Computed values

ordered WS1.75Te0.25 (P3m1, #156), neutral sulfur vacancy (site 3 of 7), 36-atom cell, μi = μi(pure element) by PET-OMAD-S+D3(BJ) (machine-learned potential) => defect formation enthalpy ΔHf 3.7 eV
MnP-type CrP (Pnma, #62), (100) surface plane, film 5.3 angstroms in thickness by SevenNet-0 (machine-learned potential) => γ_surf 2.0 J/m²
CrSb2 (Pnnm), (010) surface, 10.1 Å film by PBEsol => average nearest-neighbor distance 2.695 angstrom, slab thickness between the outermost nuclei 9.189 angstrom, minimum distance between any two atoms 2.651 angstrom
GeSb2Se2Te2 (R3m, #160), 2D slab, 1 ML by PBE+D2 (remark: doubtful) => E_vac − E_CBM 5.3 eV